First-principles data

[HSE06 hybrid DFT] monoclinic ZrO2 (space group P21/c), N at an interstitial site, net spin 0 μB at charge +3 and 1 μB at charge +2 (remark: the host also self-traps holes; such barriers missed their lab check, and real ones can be far lower): classical capture barrier from the configuration-coordinate curves (hole capture at charge +2) = 0.00 eV, Marcus capture barrier (hole capture at charge +2) = 0.00 eV
[r2SCAN meta-GGA] monoclinic HfO2, complex of Hf-site Si and an O vacancy defect, on the O site with 3 Hf neighbours at a mean 2.08 Å, net spin 0 μB at charge -2 and 1 μB at charge -3, in a metastable form at charge -2 (remark: it has rearranged away from the named sites; one charge is never the lowest (negative U); such barriers missed their lab check, and real ones can be far lower): classical capture barrier from the configuration-coordinate curves (electron capture at charge -2) = 0.24 eV
[DD-r2SCAN] bixbyite In2O3, complex of In-site Ti and an In vacancy defect, on the In site with 6 O neighbours at a mean 2.18 Å and the In site with 6 O neighbours at a mean 2.19 Å, net spin 1 μB at charge -1 and 0 μB at charge -2, in a metastable form at charge -1 (remark: one charge is never the lowest (negative U); the host also self-traps holes; from an extrapolated curve; such barriers missed their lab check, and real ones can be far lower): classical capture barrier from the configuration-coordinate curves (hole capture at charge -2) = 0.26 eV
[DD-r2SCAN] α-Al2O3 (space group R-3c), complex of Al-site Ga and an O vacancy defect, net spin 0 μB at charge +2 and 1 μB at charge +1, in a metastable form at charge +1 (remark: one charge is never the lowest (negative U); such barriers missed their lab check, and real ones can be far lower): classical capture barrier from the configuration-coordinate curves (hole capture at charge +1) = 1.51 eV, Marcus capture barrier (hole capture at charge +1) = 1.36 eV
[HISS] zinc-blende SiC, Si-site Pt, net spin 2 μB at charge 0 and 3 μB at charge -1 (remark: the spin is unsure; the carrier changes its orbital on the way; from an extrapolated curve; such barriers missed their lab check, and real ones can be far lower): classical capture barrier from the configuration-coordinate curves (hole capture at charge -1) = 2.21 eV